Calculated properties

MS1 run on trigonal W2TiSi2C5 in No. 156 (remark: doubtful: the average over energy may be far from the value at the Fermi level itself, and can even change the other way) finished: density of states within about 0.2 eV of the Fermi energy = 0.463 states/eV per atom